DFT results

Q: What does r²SCAN give for PdAcSi3 (I4mm, tetragonal)?
A: The average Ac Bader charge is 1.73 e, the average Pd Bader charge is -1.08 e and the average Si Bader charge is -0.21 e.

Task: estimate the r²SCAN result for ordered In1.5Ga0.5O3 (Cmc21, orthorhombic).
Answer: hole effective mass along c 0.80 m0, hole effective mass along [010] 18 m0 and hole effective mass along the a axis 27 m0

Q: What does r²SCAN give for IrCoY4 (C2/c, monoclinic)?
A: The Y 4d PDOS per atom integrated over occupied states is 2.1, the EF-referenced center of mass of the occupied Y 4d partial DOS is -1.88 eV, the Co 3d PDOS per atom integrated over occupied states is 7.9, the EF-referenced center of mass of the occupied Co 3d partial DOS is -1.80 eV, the Ir 5d PDOS per atom integrated over occupied states is 8.1 and the EF-referenced center of mass of the occupied Ir 5d partial DOS is -2.77 eV.

Task: estimate the r²SCAN result for PdNiV2 (P4/mmm, tetragonal).
Answer: net spin moment 0.0 μB/atom

Q: What does r2SCAN+rVV10 give for SnAuSe4 (C2/m, monoclinic)?
A: The Au 5d PDOS per atom integrated over occupied states is 9.3, the EF-referenced center of mass of the occupied Au 5d partial DOS is -4.96 eV, the Sn 5s PDOS per atom integrated over occupied states is 1.3, the EF-referenced center of mass of the occupied Sn 5s partial DOS is -8.16 eV, the Sn 5p PDOS per atom integrated over occupied states is 2.1 and the Se 4p PDOS per atom integrated over occupied states is 4.4.

Q: What does r²SCAN give for PtPuH6 (R-3m, rhombohedral)?
A: The Pu 6d PDOS per atom integrated over occupied states is 1.8, the EF-referenced center of mass of the occupied Pu 6d partial DOS is -5.67 eV, the Pu 5f PDOS per atom integrated over occupied states is 5.7, the EF-referenced center of mass of the occupied Pu 5f partial DOS is -0.68 eV, the Pt 5d PDOS per atom integrated over occupied states is 8.7 and the EF-referenced center of mass of the occupied Pt 5d partial DOS is -6.00 eV.

Task: estimate the r²SCAN result for Ni2B (Fm-3m, cubic).
Answer: N(EF) 0.40 per eV per atom

Task: estimate the r²SCAN result for AgPtMg2 (P4/mmm, tetragonal).
Answer: N(EF) 0.36 per eV per atom

Q: What does r²SCAN give for Mg3Ag4 (I4/mmm)?
A: The real permittivity ε′ at 633 nm is -16 and the imaginary permittivity ε″ at 633 nm is 5.2.

Q: What does r2SCAN+rVV10 give for LaBiSe3 (Pnma)?
A: The ΔHf is -1.4 eV/atom.

Task: estimate the HSE result for Li6NBr3 (Fm-3m, cubic).
Answer: calculated smallest direct band-gap energy Eg,dir 3.51 eV and calculated electronic band gap Eg with SOC included 3.37 eV

Q: What does r2SCAN+rVV10 give for Bi4AlSr4 (P42/nmc, tetragonal)?
A: The DOS(EF) (with SOC) is 0.37 per eV per atom.